## freestanding ZrO2 membrane with (100) faces and 6 cation layers, derived from the polar oIII polymorph (Pca2_1), polar axis c, 1×2 cell, bare, 1 Ce for Zr per 51 Å² cell, dopants in the middle layers
r²SCAN+rVV10 results
remark: not checked against measurements; the doped film is only metastable
solution energy (taking up fluorite CeO2 and giving off monoclinic ZrO2): 0.584 eV per Ce
magnitude of the change on doping in the vacuum-level step: 0.06 eV